DFT results

Mg4In2AsPN8 (space group Pm) | PET-OMat-S (machine-learned potential) | enthalpy of formation: -0.56 eV/atom
HfW2TiO8 (space group Cmm2) | DFT-PBEsol | enthalpy of formation: -2.59 eV/atom
Heusler ScPd₂Al (space group Fm-3m) | r²SCAN+SOC (remark: doubtful: it includes the strain energy of another functional's geometry) | enthalpy of formation: -0.98 eV/atom
trigonal Ag₂HfCl₆ (space group P-31m), two-dimensional (2D) nanosheet, 1 layer | DFT (LDA) (remark: doubtful: it includes the strain energy of another functional's geometry) | enthalpy of formation: -1.29 eV/atom
rhombohedral SbAt₃ (space group R-3), two-dimensional (2D) nanosheet, 1 layer | optB88-vdW | enthalpy of formation: -0.35 eV/atom
MnGeSe4 (space group P2/m) | rVV10 | enthalpy of formation: -0.27 eV/atom
BeCuSeTe (space group Cc) | PET-MAD-S 1.6 (machine-learned potential) | enthalpy of formation: -0.37 eV/atom
CaCu8As4 (space group I4/m) | DFT-HSE06 (remark: doubtful: it includes the strain energy of another functional's geometry) | enthalpy of formation: -0.24 eV/atom
Ag4Cl2IBr (space group I-4) | PBEsol+D3(BJ) (remark: doubtful: it relaxed to a cell whose proportions differ from the given one's by over 8%) | enthalpy of formation: -0.37 eV/atom
orthorhombic AuSnSb₂ (space group Cmmm) | DFT-HSE06 (remark: doubtful: it includes the strain energy of another functional's geometry) | enthalpy of formation: 0.02 eV/atom
monoclinic PbSn₅Te₆ (space group C2/m) | SCAN+rVV10 (remark: doubtful: it includes the strain energy of another functional's geometry) | enthalpy of formation: -0.24 eV/atom
monoclinic Ga₃SiCN₃ (space group Pm) | DFT-PBEsol | enthalpy of formation: -0.57 eV/atom
triclinic Zn₄Al₃InN₄O₄ (space group P1) | DFT-r2SCAN | enthalpy of formation: -1.50 eV/atom
orthorhombic Hf₂SSe₃ (space group Pmn2₁), two-dimensional (2D) nanosheet, 1 layer | r²SCAN+D3(BJ) | enthalpy of formation: -1.55 eV/atom
monoclinic Zr₂S₃Se (space group C2/m) | r²SCAN+D3(BJ) | enthalpy of formation: -1.80 eV/atom
monoclinic Sr₆TeS₄Se (space group C2/m) | DFT-HSE06 | enthalpy of formation: -2.21 eV/atom